When a neutral vacancy on the S sublattice (site 2 of 3) in FeTa<sub>2</sub>S<sub>6</sub> (C2/m) (27-atom cell, chemical potentials of the pure elements) is calculated with r²SCAN+rVV10, the defect formation energy is 2.3 eV.

We ran MS1 on a neutral Ti-on-W antisite (site 1 of 3) in TiTa6W5 (Immm) (24-atom cell, from the pure elements) (remark: doubtful: it includes the strain energy of another functional's geometry) and found that its defect formation energy is 0.3 eV.

We ran HSE06 hybrid DFT on a neutral Si interstitial in Ti3SiO8 (Pm) (24-atom cell, from the pure elements) (remark: doubtful: it includes the strain energy of another functional's geometry) and found that its defect formation energy is 3.0 eV.

When neutral antisite Zr on the Ti sublattice (site 2 of 3) in ordered Zr<sub>0.25</sub>Ti<sub>0.75</sub>Fe (P4/mmm) (32-atom cell, chemical potentials of the pure elements) is calculated with r²SCAN+rVV10, the defect formation energy is 0.7 eV.

When a neutral vacancy on the S sublattice (site 4 of 6) in a sheet of TiSnS<sub>3</sub>Se (36-atom cell, chemical potentials of the pure elements) is calculated with GGA-PBEsol, the defect formation energy is 1.5 eV.

We ran PET-OMat-S (machine-learned potential) on neutral antisite Sn on the Si sublattice (site 3 of 4) in ordered Sn<sub>0.0625</sub>Si<sub>0.4375</sub>Ge<sub>0.5</sub> (Amm2) (48-atom cell, chemical potentials of the pure elements) and found that its defect formation energy is 0.1 eV.

We ran r²SCAN+D3(BJ) on a neutral O interstitial defect in ZrTi<sub>2</sub>Sn<sub>2</sub>S<sub>10</sub> (P3m1) (45-atom cell, chemical potentials of the pure elements) and found that its defect formation energy is -1.0 eV.

When a neutral vacancy on the Ti sublattice in Ti<sub>2</sub>Pd<sub>5</sub> (P-1) (Pd-rich limit, 28-atom supercell) is calculated with HSE06 hybrid DFT (remark: doubtful: it includes the strain energy of another functional's geometry), the defect formation energy is 0.5 eV.

When a neutral vacancy on the Ge sublattice (site 4 of 4) in Ge<sub>3</sub>C<sub>2</sub> (I-4m2) (Ge-rich limit, 50-atom supercell) is calculated with HSE06 hybrid DFT (remark: doubtful: it includes the strain energy of another functional's geometry), the defect formation energy is -4.7 eV.

When neutral antisite Sc on the Zn sublattice (next to 3 Ca, 1 Mg, 4 Sc and 6 Zn) in CaMgSc<sub>2</sub>Zn<sub>4</sub> (R-3m) (32-atom cell, chemical potentials of the pure elements) is calculated with PET-OMAD-S (machine-learned potential), the defect formation energy is 1.4 eV.

When the neutral Ag self-interstitial in Mg<sub>2</sub>Au<sub>9</sub>Ag (P4/mmm) (48-atom cell, chemical potentials of the pure elements) is calculated with r²SCAN+SOC (remark: doubtful: it includes the strain energy of another functional's geometry), the defect formation energy is 3.2 eV.

We ran GGA-PBEsol on neutral antisite Ge on the Hf sublattice in HfTiGe (I4/mmm) (30-atom cell, chemical potentials of the pure elements) and found that its defect formation energy is 2.9 eV.